Calculated properties

DFT (r2SCAN) predicts that HfSn3O8 [P2] (at 12 GPa) (remark: doubtful) has a hole mass (harmonic mean over directions) of 2.320 m_e.